Simulation summary

| formula | space group | case | method | remark | result |
|---|---|---|---|---|---|
| Si | Fd-3m, cubic | Pb dopant on the Si lattice site at the Shockley partial with 90° between its line and Burgers vector, Burgers vector 1/6⟨112⟩, line along ⟨110⟩, glide plane (111), core structure: glide set, with the single-period reconstruction, one defect per 15.4 Å of line | HSE06 on r2SCAN geometries | the same calculation in r2SCAN missed its lab check | binding energy to the dislocation (positive if they attract, Fermi level 0.1 eV above the valence band) 0.60 eV; binding energy to the dislocation (positive if they attract, Fermi level 0.98 eV above the valence band) 0.60 eV |
| GaAs | F-43m, cubic | interstitial Ni at the perfect screw dislocation, Burgers vector 1/2⟨110⟩, line along ⟨110⟩, core structure: glide set, reconstructed with a double period, one defect per 16.0 Å of line | HSE06 on r2SCAN geometries | the same calculation in r2SCAN missed its lab check in Si | binding energy to the dislocation (positive if they attract, Fermi level 0.17 eV above the valence band) 0.73 eV; binding energy to the dislocation (positive if they attract, Fermi level 1.16 eV above the valence band) 1.16 eV |
| CdTe | F-43m | N on Te's site at the Te core of the 30° Shockley partial, Burgers vector 1/6⟨112⟩, line along ⟨110⟩, glide plane (111), lowest core structure found, one defect per 18.5 Å of line | dielectric-dependent r2SCAN hybrid on r2SCAN geometries | the same calculation in r2SCAN missed its lab check in Si; includes the potential of a charged line, which depends on the cell | binding energy to the dislocation (positive if they attract, Fermi level 57% of the way up the gap, charge +1 at the core and -1 in the bulk) 0.25 eV |
| SiC | F-43m, cubic | interstitial boron at the 90° Shockley partial with an silicon core, Burgers vector 1/6⟨112⟩, line along ⟨110⟩, glide plane (111), core structure: glide set, with the double-period reconstruction, one defect per 12.3 Å of line | r2SCAN | this method missed its lab check in Si | binding energy to the dislocation (positive if they attract, Fermi level 0.52 eV above the valence band) 2.29 eV; binding energy to the dislocation (positive if they attract, Fermi level 1.72 eV above the valence band) 3.74 eV |
| ZnO | P6_3mc, hexagonal | Zn-site vacancy at the core of an a-type threading edge dislocation, Burgers vector 1/3⟨11-20⟩, line along [0001], glide plane (1-100), core structure: 8 ring, one defect per 10.4 Å of line | dielectric-dependent r2SCAN hybrid on r2SCAN geometries | the same calculation in r2SCAN missed its lab check in Si; the core shifts or is rebuilt, so it depends on the defects' spacing | binding energy to the dislocation (positive if they attract, Fermi level at mid-gap, charge -1 at the core and -2 in the bulk) 2.47 eV |
| Nb | Im-3m, cubic | substitutional Ga (Nb site) at the 1/2⟨111⟩ dislocation of edge character, b = 1/2⟨111⟩, line direction ⟨112⟩, slip plane (110), defect spacing of 8.0 Å along the line | PBEsol | the same calculation in r2SCAN missed its lab check in other metals | binding energy to the dislocation (positive if they attract) 0.42 eV |
| GaP | F-43m, cubic | Si_Ga at the P-core Lomer edge dislocation, Burgers vector 1/2⟨110⟩, line along ⟨110⟩, glide plane (001), core structure: 5/7 ring, one defect per 15.4 Å of line | HSE06 on r2SCAN geometries | the same calculation in r2SCAN missed its lab check in Si; includes the potential of a charged line, which depends on the cell; the crystal between the cell's cores is strongly sheared | binding energy to the dislocation (positive if they attract, Fermi level 0.37 eV above the valence band) 0.30 eV; binding energy to the dislocation (positive if they attract, Fermi level 1.59 eV above the valence band) 0.30 eV |
| Ta | Im-3m, cubic | carbon interstitial at a 71° mixed dislocation with Burgers vector b = 1/2⟨111⟩, b = 1/2⟨111⟩, line direction ⟨111⟩, slip plane (110), defect spacing of 8.5 Å along the line | RPBE on PBEsol geometries | the same calculation in r2SCAN missed its lab check | binding energy to the dislocation (positive if they attract) 0.48 eV |
| Pd | Fm-3m | V on Pd's site at the 1/2⟨110⟩ edge dislocation, Burgers vector 1/2⟨110⟩, line along ⟨112⟩, glide plane (111), one defect per 9.5 Å of line | PBEsol | the same calculation in r2SCAN missed its lab check in other metals | binding energy to the dislocation (positive if they attract) 0.08 eV |
| Mo | Im-3m, cubic | Cl interstitial at a ⟨100⟩ edge dislocation, b = ⟨100⟩, ξ ∥ ⟨011⟩, (011) glide plane, defect repeated periodically every 8.9 Å along the line | PBEsol | the same calculation in r2SCAN missed its lab check in other metals | binding energy to the dislocation (positive if they attract) 6.43 eV |
| GaN | P6_3mc, hexagonal | O interstitial at an a-type TED, Burgers vector 1/3⟨11-20⟩, line along [0001], glide plane (1-100), core structure: 8 ring, one defect per 10.4 Å of line | r2SCAN | this method missed its lab check in Si; the clean core has a lower form, which was corrected for; the core shifts or is rebuilt, so it depends on the defects' spacing | binding energy to the dislocation (positive if they attract, Fermi level 0.5 eV above the valence band) 4.14 eV; binding energy to the dislocation (positive if they attract, Fermi level 2.03 eV above the valence band) 5.13 eV |
| Ge | Fd-3m | Ag on Ge's site at the Lomer edge dislocation, Burgers vector 1/2⟨110⟩, line along ⟨110⟩, glide plane (001), core structure: 5/7 ring, one defect per 16.1 Å of line | r2SCAN | this method missed its lab check in Si; may be much too strong, as the cell's other dislocations add to the shear; the crystal between the cell's cores is strongly sheared | binding energy to the dislocation (positive if they attract, charge -1) 1.13 eV |
| InP | F-43m | In on P's site at the In core of the 30° Shockley partial, Burgers vector 1/6⟨112⟩, line along ⟨110⟩, glide plane (111), core structure: glide set, with its core atoms paired along the line, one defect per 16.7 Å of line | dielectric-dependent r2SCAN hybrid on r2SCAN geometries | the same calculation in r2SCAN missed its lab check in Si | binding energy to the dislocation (positive if they attract, charge 0) 1.21 eV |
| AlAs | F-43m, cubic | Mg_Al at the Al core of the 90° Shockley partial dislocation, Burgers vector 1/6⟨112⟩, line along ⟨110⟩, glide plane (111), core structure: glide set, with the double-period reconstruction, one defect per 16.1 Å of line | r2SCAN | this method missed its lab check in Si; includes the potential of a charged line, which depends on the cell | binding energy to the dislocation (positive if they attract, Fermi level 0.78 eV above the valence band) 0.89 eV; binding energy to the dislocation (positive if they attract, Fermi level 1.29 eV above the valence band) 0.13 eV |
| AlN | P6_3mc, hexagonal | As_N at an a-type edge threading dislocation, Burgers vector 1/3⟨11-20⟩, line along [0001], glide plane (1-100), core structure: 4 ring, one defect per 10.0 Å of line | r2SCAN | this method missed its lab check in Si; the clean core has a lower form, which was corrected for; the core shifts or is rebuilt, so it depends on the defects' spacing | binding energy to the dislocation (positive if they attract, Fermi level 0.56 eV above the valence band) 5.99 eV; binding energy to the dislocation (positive if they attract, Fermi level 3.09 eV above the valence band) 4.61 eV |
| C | Fd-3m, cubic | 30° Shockley partial dislocation with an Na interstitial, Burgers vector 1/6⟨112⟩, line along ⟨110⟩, glide plane (111), core structure: glide set, with its core atoms paired along the line, one defect per 10.1 Å of line | r2SCAN | this method missed its lab check in Si | binding energy to the dislocation (positive if they attract, Fermi level 0.07 eV above the valence band) 9.10 eV; binding energy to the dislocation (positive if they attract, Fermi level 4.16 eV above the valence band) 9.62 eV |
| Ag | Fm-3m | Rh on Ag's site at the 1/2⟨110⟩ edge dislocation, Burgers vector 1/2⟨110⟩, line along ⟨112⟩, glide plane (111), one defect per 9.9 Å of line | RPBE on PBEsol geometries | the same calculation in r2SCAN missed its lab check | binding energy to the dislocation (positive if they attract) 0.03 eV |
| GaSb | F-43m, cubic | O_Sb at the Ga core of the 30° Shockley partial dislocation, Burgers vector 1/6⟨112⟩, line along ⟨110⟩, glide plane (111), core structure: glide set, with its core atoms paired along the line, one defect per 17.3 Å of line | HSE06 on r2SCAN geometries | the same calculation in r2SCAN missed its lab check in Si; includes the potential of a charged line, which depends on the cell; an electronic state is unsure | binding energy to the dislocation (positive if they attract, Fermi level 0.1 eV above the valence band) 1.09 eV; binding energy to the dislocation (positive if they attract, Fermi level 0.69 eV above the valence band) 0.69 eV |
| BAs | F-43m, cubic | interstitial lithium at the 90° Shockley partial with an arsenic core, Burgers vector 1/6⟨112⟩, line along ⟨110⟩, glide plane (111), core structure: glide set, with the double-period reconstruction, one defect per 13.5 Å of line | HSE06 on r2SCAN geometries | the same calculation in r2SCAN missed its lab check in Si; includes the potential of a charged line, which depends on the cell; an electronic state is unsure | binding energy to the dislocation (positive if they attract, Fermi level 0.13 eV above the valence band) -0.10 eV; binding energy to the dislocation (positive if they attract, Fermi level 0.89 eV above the valence band) 1.15 eV |
| ZnSe | F-43m, cubic | As_Se at the Zn core of the 30° Shockley partial dislocation, Burgers vector 1/6⟨112⟩, line along ⟨110⟩, glide plane (111), core structure: glide set, unreconstructed, one defect per 16.0 Å of line | dielectric-dependent r2SCAN hybrid on r2SCAN geometries | the same calculation in r2SCAN missed its lab check in Si; includes the potential of a charged line, which depends on the cell | binding energy to the dislocation (positive if they attract, charge -1) 0.72 eV |